Crystal & Space group & Theory & Result \\
\hline
ordered Hf$_{0.25}$Ti$_{0.75}$O$_{2}$ & P$\bar{1}$ & the study of doping limits (r2SCAN, against HSE06's band edges) & n-type doping limit below the CBM -0.36 eV \\
Zn4TeSe2S & I-42m & the study of doping limits (r2SCAN, against HSE06's band edges) & n-type doping limit below the CBM -0.008 eV; E$_{F}$ − E$_{V}$ at the p-type doping limit -0.33 eV \\
Pb$_{3}$TeSe$_{2}$ & P$\bar{3}$m1 & the study of doping limits (r2SCAN+rVV10, against HSE06's band edges) & n-type doping limit below the CBM -0.21 eV; E$_{F}$ − E$_{V}$ at the p-type doping limit -0.39 eV \\
CaGa2O4 & Pna21 & the study of doping limits (r2SCAN, against HSE06's band edges) & n-type doping limit below the CBM -0.12 eV; E$_{F}$ − E$_{V}$ at the p-type doping limit 1.50 eV \\
Ba$_{4}$ZrN$_{4}$ & P$\bar{1}$ & the study of doping limits (r2SCAN, against HSE06's band edges) & n-type doping limit below the CBM 0.17 eV; E$_{F}$ − E$_{V}$ at the p-type doping limit 0.73 eV \\
ZnGeSbAs & Cc & the study of doping limits (r2SCAN+rVV10, against HSE06's band edges) & n-type doping limit below the CBM 0.27 eV; E$_{F}$ − E$_{V}$ at the p-type doping limit -0.45 eV \\
chalcopyrite BeSiAs2 & I-42d & the study of doping limits (r2SCAN, against HSE06's band edges) & n-type doping limit below the CBM 0.17 eV; E$_{F}$ − E$_{V}$ at the p-type doping limit -0.37 eV \\
SrSiN$_{2}$ & P2$_{1}$/c & the study of doping limits (r2SCAN+rVV10, against HSE06's band edges) & n-type doping limit below the CBM 0.33 eV; E$_{F}$ − E$_{V}$ at the p-type doping limit -0.01 eV; larger of the n-type and p-type doping limits 0.33 eV \\
NaMgSb & P4/nmm & the study of doping limits (r2SCAN, against HSE06's band edges) & n-type doping limit below the CBM -0.11 eV; E$_{F}$ − E$_{V}$ at the p-type doping limit -0.23 eV; min(n-type doping limit below CBM, p-type doping limit above VBM) -0.23 eV \\
BeSiP$_{2}$ & I$\bar{4}$2d & the study of doping limits (r2SCAN+rVV10, against HSE06's band edges) & n-type doping limit below the CBM -0.37 eV; E$_{F}$ − E$_{V}$ at the p-type doping limit -0.01 eV \\
Be$_{2}$Ge$_{2}$SbP$_{3}$ & C2 & the study of doping limits (r2SCAN, against HSE06's band edges) & n-type doping limit below the CBM 0.22 eV; E$_{F}$ − E$_{V}$ at the p-type doping limit -0.35 eV \\
MgHgSi$_{2}$P$_{4}$ & I$\bar{4}$ & the study of doping limits (r2SCAN+rVV10, against HSE06's band edges) & n-type doping limit below the CBM 0.19 eV; E$_{F}$ − E$_{V}$ at the p-type doping limit 0.55 eV; larger of the n-type and p-type doping limits 0.55 eV \\
Sr$_{3}$WO$_{6}$ (tristrontium tungstate) & P2$_{1}$/c & the study of doping limits (r2SCAN, against HSE06's band edges) & n-type doping limit below the CBM 0.26 eV \\
hexagonal antiperovskite Ba$_{3}$SbN & P6$_{3}$/mmc & the study of doping limits (r2SCAN, against HSE06's band edges) & n-type doping limit below the CBM -0.297 eV; E$_{F}$ − E$_{V}$ at the p-type doping limit 0.28 eV \\
monoclinic Ga2S3 & Cc & the study of doping limits (r2SCAN+rVV10, against HSE06's band edges) & n-type doping limit below the CBM 0.29 eV; E$_{F}$ − E$_{V}$ at the p-type doping limit 0.20 eV \\
Cu$_{2}$SnSeS$_{2}$ & Cmc2$_{1}$ & the study of doping limits (r2SCAN, against HSE06's band edges) & n-type doping limit below the CBM -0.21 eV; E$_{F}$ − E$_{V}$ at the p-type doping limit -0.45 eV \\